Calculated properties

When a neutral C-on-Si antisite defect (site 5 of 6) in Si6Ge3CSn2 (space group P1, No. 1) (supercell size: 36 atoms, reference: pure elements) is calculated with MACE-MPA-0 (machine-learned potential), the formation energy is 2.13 eV.
When HfZrGe2O8 (space group I-4, No. 82) is calculated with PBEsol (remark: doubtful: it includes the strain energy of another functional's geometry), the formation energy is -2.71 eV per atom.
We ran PBEsol on Fe3MnPtNi (space group P4mm, No. 99) (remark: doubtful) and found that its calculated band gap is 0.00 eV.
When a (11-20)-oriented surface of wurtzite CdS (space group P63mc, No. 186) (thickness t = 10.3 Å) is calculated with HSE06, the ionization energy is 6.69 eV. In the lab, CdS (P63mc) shows an ionisation energy of 7.21 eV.
We ran PBE on Ti at the Na position (next to 4 Al, 4 Ge, 4 Na and 1 Si) in Na2Al2SiGe (space group P4mm, No. 99) (substituted fraction x = 1/8) and found that its lattice constant a is 4.163 Å, its lattice constant c is 7.399 Å, its mean distance from the doped site to its 13 nearest neighbours is 3.234 Å and its change in volume per atom is -0.119 %.
When a neutral Ga-on-Mg antisite (site 3 of 3) in LiMg6GaO8 (space group P4/mmm) (32-atom cell) is calculated with PBE, the mean outward shift of the defect site's first shell of neighbours is -0.056 Å and the largest shift of a host atom is 0.137 Å.
When an isolated sheet of NiNb2S5 (space group Cmcm, No. 63) (2-layer) is calculated with PBE+D3(BJ), the mean distance to the nearest neighbour is 2.335 Å, the height between the outermost atoms is 10.03 Å and the mean spacing of the layers is 5.983 Å.
When a neutral H interstitial in Nb2S3Te (space group Pmn21) (24-atom cell, from the pure elements) is calculated with vdW-DF-cx (remark: doubtful: it includes the strain energy of another functional's geometry), the formation energy is -0.56 eV.
We ran PBE on the (10-10) surface of AuCuSb2 (space group P-3m1) (7.5 Å film) and found that its calculated band gap is 0.00 eV.
When an isolated sheet of ZrSnS2Se2 (space group Pm, No. 6) (2-layer) is calculated with MACE-MPA-0+D3(BJ) (machine-learned potential), the cleavage energy is 0.42 J/m².
We ran PBE on InGaZnO4 (space group R3m, No. 160) and found that its formation energy is -1.62 eV per atom.
When Sc2GaN3 (space group Cmc21, No. 36) is calculated with PBEsol (remark: doubtful), the static dielectric constant is 27.5.
When the (11-20) surface of InGaNAs (space group P3m1) (5.6 Å film) is calculated with PBE, the mean distance to the nearest neighbour is 2.171 Å, the distance between the film's outermost nuclei is 4.786 Å and the shortest distance between two atoms is 1.913 Å.
When a (10-10)-oriented surface of LuS (space group P63/mmc, No. 194) (thickness t = 18.8 Å) is calculated with BLYP, the work function is 3.36 eV.
We ran rev-vdW-DF2 on Pd2Se3S (space group P21, No. 4) (remark: doubtful) and found that its density of states within about 0.4 eV of the Fermi level is 0.285 states/eV per atom.
We ran PBEsol on CuAu-ordered InGaSb2 and found that its volume is 31.4 Å³ per atom.